Simulation summary

With CCSD(T) with measured sublimation enthalpies and rev-vdW-DF2's formation energy of the solid, we obtain for the reaction 5 Al(C2H5)3(g) + TiCl4(g) → TiAl(s) + 4 Al(C2H5)2Cl(g) + 7/2 C2H4(g) + 7/2 C2H6(g) a reaction enthalpy at 298 K of -1.22 eV.
With ωB97M-V with measured sublimation enthalpies, we obtain for the reaction Ru(dmpd)2(g) + 28 O3(g) → Ru(s) + 14 CO2(g) + 11 H2(g) + 28 O2(g) (dmpd: 2,4-dimethylpentadienyl) (remark: this method missed its lab check) a reaction enthalpy at 298 K of -110.41 eV.
Calculations on the reaction MoH2Cp2(g) + 5 HCHO(g) → Mo(s) + 5 C2H2(g) + 5 CO(g) + 6 H2(g) with CCSD(T) with measured sublimation enthalpies yield a reaction enthalpy at 298 K of 8.97 eV.
Calculations on the reaction Ni(acac)2(g) + 2 SiH3CH3(g) → NiSi2(s) + 2 CH3C(O)CHCCH2(g) + 2 HCHO(g) + 5 H2(g) (acac: acetylacetonate) with ωB97M-V with measured sublimation enthalpies and rev-vdW-DF2's formation energy of the solid (remark: this method missed its lab check) yield a reaction enthalpy at 298 K of 5.60 eV.
Calculations on the reaction Ru(tmm)(CO)3(g) + 2 SiH3Cl(g) → RuSi(s) + SiCl2(g) + 2 C2H4(g) + 3 CO(g) + 2 H2(g) (tmm: trimethylenemethane) with ωB97M-V with measured sublimation enthalpies and rev-vdW-DF2's formation energy of the solid (remark: this method missed its lab check) yield a reaction enthalpy at 298 K of 1.18 eV.
With ωB97M-V with measured sublimation enthalpies and rev-vdW-DF2's formation energy of the solid, we obtain for the reaction W(C6H6)2(g) + 2/3 Si3H8(g) → WSi2(s) + 2 C6H6(g) + 8/3 H2(g) (remark: this method missed its lab check) a reaction enthalpy at 298 K of -4.35 eV.
Calculations on the reaction Rh(C2H4)2(acac)(g) + 7 HCOOH(g) → Rh(s) + 16 CO(g) + 29/2 H2(g) (acac: acetylacetonate) with CCSD(T) with measured sublimation enthalpies yield a reaction enthalpy at 298 K of 11.37 eV.
Calculations on the reaction Ti(N(CH3)2)3Cp(g) + 2 SiHCl3(g) + 3 H2(g) → TiSi2(s) + 3 CH3NCH2(g) + 5/2 C2H4(g) + 6 HCl(g) with CCSD(T) with measured sublimation enthalpies and rev-vdW-DF2's formation energy of the solid yield a reaction enthalpy at 298 K of 8.02 eV.
Calculations on MoI4(g) + 6 SiH3Cl(g) → MoSi2(s) + SiI4(g) + 3 SiCl2(g) + 9 H2(g) with ωB97M(2) with measured sublimation enthalpies and rev-vdW-DF2's formation energy of the solid (remark: the same calculation in ωB97M-V missed its lab check) yield a reaction enthalpy at 298 K of 0.35 eV.
With ωB97M-V with measured sublimation enthalpies and rev-vdW-DF2's formation energy of the solid, we obtain for the reaction Co(acac)3(g) + 2 SiCl4(g) + 5/2 H2(g) → CoSi2(s) + 2 CH2CO(g) + 7/2 C2H4(g) + 4 CO(g) + 8 HCl(g) (acac: acetylacetonate) (remark: this method missed its lab check) a reaction enthalpy at 298 K of 12.93 eV.
With ωB97M(2) with measured sublimation enthalpies, we obtain for the reaction Ir(EtCp)(chd)(g) + 69/2 H2O2(g) → Ir(s) + 13 CO2(g) + 43 H2O(g) (chd: 1,3-cyclohexadiene) (remark: the same calculation in ωB97M-V missed its lab check) a reaction enthalpy at 298 K of -113.71 eV.
With ωB97M-V with measured sublimation enthalpies and rev-vdW-DF2's formation energy of the solid, we obtain for the reaction TiCl4(g) + 1/2 Si2Cl6(g) + 7/2 H2(g) → TiSi(s) + 7 HCl(g) (remark: this method missed its lab check) a reaction enthalpy at 298 K of 4.28 eV.